DFT results

crystal, space group, system, functional, remark, result
wurtzite AlN, P63mc, "B on Al's site next to Zr on Al's site, charge 0, spin 1/2, about C1 symmetry, nucleus: Al with 4 N at 1.87 to 1.91 Å, 3.03 Å from the atom with the most spin", HSE06, -, ²⁷Al C_Q -3.03 MHz; nuclear quadrupole coupling asymmetry η 0.39; Voronoi atomic spin population ρ 0.013 electrons; spin-up minus spin-down s occupation in the atom's PAW sphere 0.004 electrons; d-orbital spin population in the atom's PAW sphere 0.005 electrons
α-Al2O3, R-3c, "Ca on Al's site next to La on Al's site, charge 0, spin 1/2, about C1 symmetry, nucleus: Al with 6 O at 1.86 to 1.99 Å, 1.86 Å from the atom with the most spin", PBEsol on HSE06 geometries, "the sign means little, as η is near 1", ²⁷Al C_Q -3.09 MHz